DFT results

compound  space group  theory  result
Ba2Mn2Bi2O  No. 194  r²SCAN  crystallographic density Dx 6.72 g cm⁻³; formation energy with respect to competing phases -40 meV/atom; cohesion energy 3.82 eV per atom
Li5Mn6O12  No. 1  r2SCAN+U  crystallographic density Dx 4.20 g cm⁻³; formation energy with respect to competing phases 38 meV/atom
TiW3B4  No. 38  r²SCAN  crystallographic density Dx 12.99 g cm⁻³; formation energy with respect to competing phases 5 meV/atom; cohesion energy 7.27 eV per atom; density of states at the Fermi level 0.40 per eV per atom
MnNi4Ga3  No. 166  r²SCAN  crystallographic density Dx 8.64 g cm⁻³; formation energy with respect to competing phases 26 meV/atom; cohesion energy 4.17 eV per atom; density of states at the Fermi level 0.44 per eV per atom
Nd2MgSnO6  No. 14  HSE  crystallographic density Dx 6.95 g cm⁻³; formation energy with respect to competing phases 8 meV/atom
Co3Ni8  No. 12  r²SCAN  crystallographic density Dx 9.23 g cm⁻³; formation energy with respect to competing phases 10 meV/atom; cohesion energy 4.68 eV per atom; density of states at the Fermi level 0.84 per eV per atom
YBe3As3  No. 148  r2SCAN+rVV10  crystallographic density Dx 4.55 g cm⁻³; formation energy with respect to competing phases -4 meV/atom; cohesion energy 4.26 eV per atom
Cu3AlS4  No. 121  r²SCAN  crystallographic density Dx 4.01 g cm⁻³; formation energy with respect to competing phases 11 meV/atom; cohesion energy 4.02 eV per atom; density of states at the Fermi level 0.80 per eV per atom
Sm3AuO6  No. 2  r2SCANh  crystallographic density Dx 8.60 g cm⁻³; formation energy with respect to competing phases -13 meV/atom
Ga4TiO8  No. 12  r²SCAN  crystallographic density Dx 5.21 g cm⁻³; formation energy with respect to competing phases 5 meV/atom; cohesion energy 5.35 eV per atom
ZrCo2Si2  No. 139  r²SCAN  crystallographic density Dx 6.63 g cm⁻³; formation energy with respect to competing phases -57 meV/atom; cohesion energy 5.64 eV per atom; density of states at the Fermi level 0.41 per eV per atom
Cd5Te4Se  No. 82  r2SCAN+rVV10  crystallographic density Dx 5.75 g cm⁻³; formation energy with respect to competing phases 5 meV/atom; cohesion energy 2.49 eV per atom